First-principles data

crystal, method, remark, "one-step enthalpy of activation, 298 K [kJ/mol]"
gas-phase reaction SiHCl3 → SiCl2 + HCl, rev-vdW-DF2//PBE0-D3(BJ), the same calculation in ωB97M-V missed its lab check on main-group barriers, 239.4